Compound	Case	Theory	Remark	Shortest pseudocubic lattice constant [Å]	Middle pseudocubic lattice constant [Å]	Longest pseudocubic lattice constant [Å]	Cell volume divided by the number of formula units [Å3]	Maximum ionic displacement relative to the ideal sites [Å]
perovskite BaTiO3	stress-free, space group R3m	r²SCAN+rVV10	not checked against measurements	4.005	4.005	4.007	64.27	0.19